DFT results

According to DFT (r2SCAN), Fe1 K6 Si8 (space group P-1, no. 2) (spin polarization neglected) has a volume of 30.0 Å³/atom. According to DFT (r2SCAN), CrRu3 (space group P63/mmc) has a largest atomic moment of 2.39 μB, a magnetisation of 0.17 T, a size of the spin polarisation at Fermi level of 3 % and a lead of parallel spins over the best other order of 66 meV per magnetic atom. At the hybrid DFT (HSE06) level, B4 C1 K1 N3 (space group Pmm2, no. 25) shows a calculated band gap of 2.43 eV. According to GW (G0W0 from r2SCAN), wolframite-type ScTaO4 has a calculated band gap of 6.35 eV. According to r2SCAN+rVV10, a (0 1 0) slab of Tl(OH)F2·H2O (space group Cm, no. 8) has a surface energy of 0.48 J/m2. At the r2SCANh level, MgHfGe3O9 (space group R-3) shows a volume of 10.0 Å³/atom. At the DFT (r2SCAN) level, Al32 Co15 Hf12 (space group P4/mmm, no. 123) shows a formation energy of -0.54 eV/atom. At the r2SCAN+rVV10 level, RbNdMo2O8 (space group Pbcn) (remark: 4f moments left out) shows a magnetic moment of 0.00 μB/atom.